First-principles data

Crystal & System & Functional & Remark & Result \\
\hline
one additional N atom incorporated in an amorphous Ti₃₇Al₂₇C₃₆ matrix & in one cell, at the most stable site, with nearby atoms Al 1.93, Ti 2.08, Ti 2.10, Ti 2.17, Ti 2.24, Ti 2.25 Å away & r²SCAN & a learned potential made the glass & N vibrational frequency (frozen host, lowest of three modes) 408 cm^-1; vibrational wavenumber of N in the frozen host (intermediate of three modes) 498 cm^-1; nitrogen vibrational wavenumber in the fixed host (highest of three modes) 561 cm^-1 \\
saddle point for N migration into the Ru(0001) surface & the most weakly bound atom of an adsorbed layer of 10.5 N atoms/nm² (6 per cell), with the others left on the surface, between its most stable site on the surface and that up to 2.15 Å deep & rev-vdW-DF2 & - & smaller of the two nitrogen normal-mode frequencies transverse to the reaction path with the host immobilized 602 cm^-1; ν⊥(N) (higher of two modes perpendicular to the path, fixed host) 785 cm^-1 \\
atomic N on the Si-terminated hexagonal MoSi2(10-11) surface & 1.4 N atoms/nm², most stable site & rev-vdW-DF2 & - & N vibrational frequency (lowest of three modes, frozen lattice) 383 cm^-1; N local vibrational mode (LVM) frequency, middle of three, host frozen 481 cm^-1; ν_max(N) (highest of 3 modes, fixed host) 660 cm^-1 \\
the transition state for diffusion of N into the Rh(100) surface & 1.7 N atoms/nm², between its most stable site on the surface and that up to 2.15 Å deep & rev-vdW-DF2 & - & smaller of the two nitrogen normal-mode frequencies transverse to the reaction path with the host immobilized 640 cm^-1; ν⊥(N) (higher of two modes perpendicular to the path, fixed host) 657 cm^-1 \\
N in a subsurface interstitial site of stepped Mo(321) & 1.8 N atoms/nm², most stable site up to 2.15 Å deep & rev-vdW-DF2 & - & N vibrational frequency (lowest of three modes, frozen lattice) 398 cm^-1; N local vibrational mode (LVM) frequency, middle of three, host frozen 435 cm^-1; ν_max(N) (highest of 3 modes, fixed host) 718 cm^-1 \\
N absorbed interstitially just under the Al-terminated RuAl(100) surface & the most weakly bound atom of an adsorbed layer of 5.6 N atoms/nm² (4 per cell), with the others left on the surface, most stable site up to 2.15 Å deep & rev-vdW-DF2 & metastable, as a structure with another adatom moved lies lower & N vibrational frequency (lowest of three modes, frozen lattice) 516 cm^-1; N local vibrational mode (LVM) frequency, middle of three, host frozen 568 cm^-1; ν_max(N) (highest of 3 modes, fixed host) 673 cm^-1 \\